crystal & symmetry & case & method & result \\
\hline
In2GaSe4 & - & sheet, -1.5% biaxial strain in its plane & PBE+D3(BJ) & density of states within about 0.2 eV of the Fermi level 0.442 states/eV per atom \\
IrMn & P4/mmm & +3% uniaxial strain along [110] & LAK & density of states within about 0.2 eV of the Fermi level 0.712 states/eV per atom; mean Fermi velocity 5.338 10⁵ m/s; spin polarisation near the Fermi level 25.81 % \\